Q: What does PET-OMAD-S (machine-learned potential) give for Ta3W2 [R-3m]?
A: The lowest optical-branch frequency at the BZ center (negative for an imaginary mode) is 124.2 1/cm.

Task: estimate the HSE result for K4HClBr2 [P2/m].
Answer: ΔH_f -1.52 eV atom⁻¹

Q: What does GGA-PBEsol give for Sc2OS [R-3m]?
A: The bulk elastic modulus is 139 GPa.

Q: What does GGA-PBEsol give for HfTiV4Mn6 [I4/mmm]?
A: The near-Fermi-level density of states (DOS, window half-width ≈ 0.4 eV) is 0.639 states/eV per atom, the electron spin polarization in an energy window around E_F is -14.02 %, the shear modulus (VRH average) is 102.2 GPa, the E_Hill is 266.5 GPa, the largest normal-mode wavenumber at the simulation cell's Brillouin-zone center is 361.4 1/cm and the maximum atom-resolved spin moment is 0.389 Bohr magnetons.

Task: estimate the GGA-PBEsol result for KAuSe [Cmcm] (remark: without LO-TO splitting).
Answer: highest phonon wavenumber at q = 0 (without LO–TO splitting) 236 1/cm

Task: estimate the GGA-PBEsol result for Pb6CdSTe6 [R3m] (+1.5% biaxial strain in the (0001) plane).
Answer: energy relative to the unstrained structure 2.730 meV per atom and direction-averaged in-plane stress σ_ip (positive for tension) 0.922 GPa

Task: estimate the TASK result for Zn2Sc3InO8 [R-3m].
Answer: conduction-band effective mass 0.43 m_0

Q: What does GGA-PBEsol give for PtRh2Al4 [Cmmm]?
A: The θ_D^el is 443.4 K.

Q: What does r²SCAN give for KSrHgSb [F-43m]?
A: The lowest optical-branch frequency at the BZ center (negative for an imaginary mode) is 47.34 1/cm, the isotropic average of the lattice thermal conductivity tensor at 300 K is 0.672 W m⁻¹ K⁻¹ and the average lattice thermal conductivity of the isotopically pure crystal at 300 K is 0.674 W m⁻¹ K⁻¹.

Q: What does BEEF-vdW give for LiTiPdIn [F-43m]?
A: The calculated lowest direct band-gap energy E_dir is 0.910 eV.

Task: estimate the MACE-MPA-0 (machine-learned potential) result for Cu2IrAg [Pmmm].
Answer: ΔH_f 0.19 eV atom⁻¹

Q: What does DFT-LDA give for NbAu2 [P6/mmm] (at 12 GPa)?
A: The lowest optical-branch frequency at the BZ center (negative for an imaginary mode) is 44.28 1/cm.